Calculations on ordered CoGa0.25Al0.75 in #47 with r2SCAN yield a D(E) averaged from about 0.4 eV below to about 0.4 eV above E_F of 0.494 states/eV per atom.

Calculations on In4NSb2As in #25 with r2SCAN+D3(BJ)-ATM yield a D(E) averaged from about 0.4 eV below to about 0.4 eV above E_F of 0.152 states/eV per atom and a mixing energy relative to In4NAs3 and In4NSb3 in the Pmm2 structure of 36.09 meV/atom.

With revTPSS, we obtain for Nb5W in #12 a D(E) averaged from about 0.4 eV below to about 0.4 eV above E_F of 1.215 states/eV per atom.

Calculations on C16 FeZr2 with optB86b-vdW+SOC yield a D(E) averaged from about 0.4 eV below to about 0.4 eV above E_F of 1.097 states/eV per atom.

With LAK, we obtain for MgInGa4S8 in #216 (uniaxial strain ∥ [111]: -3%, transverse dimensions constant) a D(E) averaged from about 0.4 eV below to about 0.4 eV above E_F of 0.172 states/eV per atom.

With r2SCAN, we obtain for CaMg2PdPt in Cmcm a D(E) averaged from about 0.4 eV below to about 0.4 eV above E_F of 0.338 states/eV per atom, an ω_max(Γ) of the simulation cell of 335.9 1/cm and a mixing energy relative to CaMg2Pt2 and CaMg2Pd2 in the I4/mmm structure of -2.149 meV/atom.

Calculations on Hf3TiIn in Imm2 with LDA yield a D(E) averaged from about 0.4 eV below to about 0.4 eV above E_F of 1.168 states/eV per atom.

With r2SCAN, we obtain for InGa2 in #141 a D(E) averaged from about 0.4 eV below to about 0.4 eV above E_F of 0.412 states/eV per atom.

Calculations on cherepanovite (RhAs) with HISS+SOC yield a D(E) averaged from about 0.4 eV below to about 0.4 eV above E_F of 0.295 states/eV per atom.

Calculations on Sc3HfAl8 in #156 with HSE06 yield a D(E) averaged from about 0.4 eV below to about 0.4 eV above E_F of 0.407 states/eV per atom.

Calculations on LiMgAu2 in #65 with HSE03 yield a D(E) averaged from about 0.4 eV below to about 0.4 eV above E_F of 0.251 states/eV per atom.

With PBEsol, we obtain for Ca2Zn4SiGe3 in #38 (remark: doubtful: it relaxed to a cell whose proportions differ from the given one's by over 8%) a D(E) averaged from about 0.4 eV below to about 0.4 eV above E_F of 0.279 states/eV per atom, an ω_max(Γ) of the simulation cell of 363.2 1/cm and a mixing energy relative to CaZn2Si2 and CaZn2Ge2 in the I4/mmm structure of 1.691 meV/atom.

Calculations on L10 MnPd in #123 with r2SCAN yield a D(E) averaged from about 0.4 eV below to about 0.4 eV above E_F of 0.323 states/eV per atom and a largest atomic spin magnetic moment of 4.246 μB. As measured, MnPd (CuAuI type, P4/mmm) has an ordered moment of 4.4 μB (for Mn, 298 K, neutron diffraction).

With LDA, we obtain for SrCaP in #10 a D(E) averaged from about 0.4 eV below to about 0.4 eV above E_F of 0.549 states/eV per atom.

Calculations on Ta6TiVCo4 in #38 with PBEsol yield a D(E) averaged from about 0.4 eV below to about 0.4 eV above E_F of 1.022 states/eV per atom, a G_H of 71.08 GPa, a modulus of elasticity (Hill average) of 193.0 GPa, an ω_max(Γ) of the simulation cell of 329.8 1/cm, a mixing energy relative to Ta3TiCo2 and Ta3VCo2 in the Fmm2 structure of 0.460 meV/atom and a ν_H of 0.357.

Calculations on Cd2Cu5O7 in #160 with vdW-DF-cx yield a D(E) averaged from about 0.4 eV below to about 0.4 eV above E_F of 0.861 states/eV per atom.

With optB88-vdW, we obtain for BaLa2Ca3 in P4/mmm a D(E) averaged from about 0.4 eV below to about 0.4 eV above E_F of 1.411 states/eV per atom.

Calculations on HfSc3Ta4Ga4 in I4mm with r2SCAN yield a D(E) averaged from about 0.4 eV below to about 0.4 eV above E_F of 0.641 states/eV per atom.

With r2SCAN+SOC, we obtain for La4Pd3O8 in #139 (+0.8% isotropic strain within the (001) plane) a D(E) averaged from about 0.4 eV below to about 0.4 eV above E_F of 0.150 states/eV per atom.

With r2SCAN, we obtain for Rh2PdAuNi4Ge4 in #107 (+1.6% isotropic strain within the (001) plane) a D(E) averaged from about 0.4 eV below to about 0.4 eV above E_F of 0.329 states/eV per atom, a strain energy of 5.438 meV/atom and a direction-averaged in-plane stress σ_ip (positive for tension) of 3.846 GPa.

Calculations on Ba4ZnCd in Cmmm with vdW-DF3-opt1 yield a D(E) averaged from about 0.4 eV below to about 0.4 eV above E_F of 1.013 states/eV per atom.

With r2SCAN-L, we obtain for Y6Mg2AlIn3 in #107 a D(E) averaged from about 0.4 eV below to about 0.4 eV above E_F of 0.652 states/eV per atom.

With HSE06, we obtain for PtCo2NiGe2 in Pmm2 (remark: doubtful: the cell isn't fully relaxed) a D(E) averaged from about 0.4 eV below to about 0.4 eV above E_F of 0.287 states/eV per atom, a spin polarization P close to the Fermi level of -4.11 %, a largest atomic spin magnetic moment of 1.903 μB and a mixing energy relative to PtNi3Ge2 and PtCo3Ge2 in the P4mm structure of 27.50 meV/atom.

With r2SCAN, we obtain for RhNiIn2 in #123 a D(E) averaged from about 0.4 eV below to about 0.4 eV above E_F of 0.549 states/eV per atom and an ω_max(Γ) of the simulation cell of 222.9 1/cm.